Compound; System; Functional; Remark; Harmonic vibrational frequency [cm-1]
alpha-cristobalite SiO2 (101) surface carrying 4.9 × 10¹⁴ single silanols/cm²; "band of the bend of NH bonded to Hf and N (mixed with the rock of CH3 bonded to N; the higher in wavenumber of 2 such; one mode per cell) at the reacting site after the step O-HfCl3* + Me2NNH2 → O-HfCl2(NHNMe2)* + HCl (earlier: HfCl4 binds at O-H and loses Cl as HCl), 1.6 nm² cell"; r2SCAN+rVV10; "such values missed their lab check in r2SCAN+rVV10; the product may have lower forms"; 1288